Simulation summary

With DFT-r2SCAN, we obtain for Zn_Al (next to 6 Al, 2 Co, 2 Ir and 4 Ni) in IrCoNi4Al6 (Fmm2, No. 42) (1 out of 12) a density of electronic states g(E) within roughly 0.4 eV on either side of the Fermi level of 0.461 states/eV per atom.
Calculations on Bi substituting for Si (site 2 of 2) in CaZrIr4Si4 (P4/mmm) (1 in 16) with DFT-PBEsol yield a density of electronic states g(E) within roughly 0.4 eV on either side of the Fermi level of 0.311 states/eV per atom.
With OFR2, we obtain for Hf substituting for Ca in CaPtPdIn (F-43m) (1 in 8) a density of electronic states g(E) within roughly 0.4 eV on either side of the Fermi level of 0.461 states/eV per atom.
Calculations on V_Zn^0 in Ba3Mg4Zn4 (I-42m, No. 121) (33-atom supercell) with DFT-r2SCAN yield a density of electronic states g(E) within roughly 0.4 eV on either side of the Fermi level of 0.757 states/eV per atom.